Computed values

At the r2SCAN level, Ti3Te2Se2 (Pm) shows a lattice constant a of 10.14 Å, a lattice constant b of 3.673 Å, a lattice constant c of 10.25 Å and a β of the conventional cell of 119.0 °.
According to r2SCAN, AlCuPtTi (F-43m, #216) has a lattice constant a of 6.113 Å, a density of 9.697 g/cm³, a mean distance to the nearest neighbour of 2.647 Å and a shortest distance between two atoms of 2.647 Å.
According to HSE06, Sc substituting for La (Sc_{La}) (site 1 of 2) in alpha-La2O9W2 (1-in-4 replacement) has a lattice constant a of 7.021 Å, a lattice constant b of 7.444 Å, a lattice constant c of 7.277 Å, a mean distance from the doped site to its 9 nearest neighbours of 2.508 Å and a change in volume per atom of -1.186 %.
According to HSE06, In substituting for Ga (In_{Ga}) (site 2 of 2) in Al4BGa3N8 (Cm, #8) (1-in-12 replacement) has a lattice constant a of 9.932 Å, a lattice constant b of 6.159 Å, a lattice constant c of 7.283 Å, a mean distance from the doped site to its 4 nearest neighbours of 2.074 Å and a change in volume per atom of 1.039 %.
At the r2SCAN level, Al substituting for Si (site 3 of 10) in Si5C (Cm) (1 in 30) shows a lattice constant a of 11.86 Å, a lattice constant b of 3.532 Å, a lattice constant c of 10.32 Å, a mean distance from the doped site to its 2 nearest neighbours of 2.068 Å and a change in volume per atom of 0.147 %.
According to r2SCAN, Rh6VZr (P4/mmm, #123) has a lattice constant a of 3.851 Å and a lattice constant c of 7.717 Å.
According to r2SCAN, InN8Sc4Y3 (Cm, #8) has a lattice constant a of 21.63 Å, a lattice constant b of 3.310 Å and a lattice constant c of 5.736 Å.
At the r2SCAN level, SC16 GaAs (Pa-3) shows a lattice constant a of 6.964 Å.
At the HSE06 level, Na3Ag3Mn3Te5S (P31m) (middle pair) (remark: not the ground state) shows a lattice constant a of 7.833 Å, a lattice constant c of 15.31 Å and a shortest distance between the two S atoms of 7.655 Å.
At the r2SCAN level, Ba substituting for K in KGaH (C2/m) (1 in 24) shows a lattice constant a of 8.120 Å, a lattice constant b of 4.702 Å, a lattice constant c of 7.344 Å, a mean distance from the doped site to its 4 nearest neighbours of 2.747 Å and a change in volume per atom of 0.512 %.
At the r2SCAN level, Mo substituting for Nb (Mo_{Nb}) in Cr2N6NbTi3 (P3m1, #156) (1-in-4 replacement) shows a lattice constant a of 3.001 Å, a lattice constant c of 14.62 Å, a mean distance from the doped site to its 6 nearest neighbours of 2.215 Å and a change in volume per atom of -0.175 %.
According to r2SCAN, Al substituting for Si (9-fold site) in LaPd6Si4 (P-6m2) (1 in 12) has a lattice constant a of 7.093 Å, a lattice constant c of 3.992 Å, a mean distance from the doped site to its 9 nearest neighbours of 2.578 Å and a change in volume per atom of 0.339 %.